{"formula": "loss of one Cl atom from adsorbed Ta(CH3)2Cl to the surface, forming Ta(CH3)2* and Cl*, on Si-terminated TaSi2(10-12)", "xc": "rev-vdW-DF2", "d(Ta–Cl) at the transition state for the bond being cleaved [angstrom]": 3.51, "ν‡ (magnitude of the imaginary frequency, fixed slab) [1/cm]": 95, "Bader charge on the adsorbate in the transition state (net) [e]": -0.16, "zero-point energy correction to the forward activation energy [eV]": -0.05}